Calculated properties

| Crystal | Case | Theory | Remark | Energy of the final state relative to the neutral dangling bond alone and H2S in the gas [eV] |
|---|---|---|---|---|
| a Si dangling bond (backed by three C) near the interface of nitrided SiO2 on the polar faces of 4H-SiC | 0.7 Å into the 4H-SiC from interface 1, the Si face, (0001), of 4H-SiC against nitrided SiO2, total charge 0, reaction: Si• + H2S → Si-SH + H | DFT-r2SCAN | one path at one site in one model; the bonds that change differ from those named; the end was held apart, and is no minimum; not checked against measurements | 0.82 |